When ordered Mg0.75Cd0.25S [No. 215] (uniaxially strained by -1.5% along [001]) is calculated with DFT (PBEsol), the atomic volume is 23.0 Å^3/atom.
We ran OFR2 on Sn3Sb2 [No. 164] and found that its DOS within ~0.2 eV of E_F is 0.493 states/eV per atom.
We ran DFT-LDA on Al3GaGeAs2Se [Cm] and found that its theoretical band gap E_g is 1.12 eV.
When ordered In0.25Ga0.25Al0.5Sb0.75As0.25 [No. 8] is calculated with TASK, the hole eff. mass (directional harmonic avg.) is 0.134 m0.
We ran PBEsol+DMFT on Ca2Co3Au [R-3m] (-1% biaxial strain in the (10-10) plane) and found that its largest local d moment surviving at long times in the paramagnet is 0.908 μ_B, its maximum instantaneous local moment of a d shell is 1.580 μ_B and its ratio of the quasiparticle effective mass to the band mass is 3.154.
When Zr2AuCu [No. 123] is calculated with hybrid DFT (HSE06), the avg. Fermi velocity v_F is 3.005 10⁵ m/s.
We ran WC on DyCoSi [No. 129] and found that its net spin moment is 1.57 μB per atom.
When SnPbGeTe3 [No. 9] is calculated with DFT (r2SCAN), the ΔE_f is -0.25 eV atom⁻¹.